Computed values

r²SCAN gives hexagonal NaPt3B in P6/mmm a formation energy per atom of -0.51 eV/atom.
r²SCAN shifted to the HSE06 gap gives monoclinic BaPuV2O8 in C2/m a RI at 589 nm (vibration direction 13° from a) of 1.92, a refractive index for 589 nm light polarised parallel to the b-axis of 1.93 and a refractive index n for 589 nm light polarised at 15° to the c axis of 1.99.
HSE06 gives monoclinic RhSnSb in P2_1/c a computed energy gap of 0.00 eV.
r²SCAN gives orthorhombic Ga3PSe3 in Pmn2_1 a conduction-band effective mass of 0.19 m_0.
r²SCAN+rVV10 gives Ba8RhP3Cl4 in R-3m a conduction-band effective mass of 0.94 m_0.
HSE06 gives triclinic C20H26CuN4O8 in P-1 a max abs(m) in Cu atomic spheres of 0.71 Bohr magnetons.
r²SCAN shifted to the HSE06 gap gives Ca(OH)Cl in P63mc a direct absorption edge (α = 1 μm⁻¹) of 6.91 eV, a computed absorption onset relative to the band gap of 0.02 eV, a direct absorption edge (α = 10 μm⁻¹) of 7.77 eV, a 589 nm absorption coefficient due to k-conserving transitions of 0.00 per μm and a η_max of an ideal 0.5 μm thick solar cell (direct transitions only) of 0.0 %.
r²SCAN predicts that orthorhombic BaHf2N3 in Immm has a reflectance (λ = 450 nm) of 20 %, a reflectance (λ = 550 nm) of 19 %, a reflectance (λ = 633 nm) of 20 % and a reflectance (λ = 650 nm) of 22 %.
r²SCAN gives tetragonal Zn2Al2Sn in I4/mmm a reflectance trough wavelength of 740 nm and a reflectivity at the dip of 76 %.
r²SCAN predicts that A15 Nb3Ir has a Fermi-level density of states g(E_F) in the presence of SOC of 0.55 per eV per atom and a cohesive energy including spin-orbit coupling of 6.86 eV/atom.
r²SCAN gives rhombohedral BaCu2Ag in R-3m a cell volume per atom of 23.5 A^3/atom.
r²SCAN gives orthorhombic TiMo3B4 in Amm2 a spectral width of the indefinite-permittivity range of 0.00 eV and an avg. Im ε_inter for λ from 800 to 2500 nm of 42.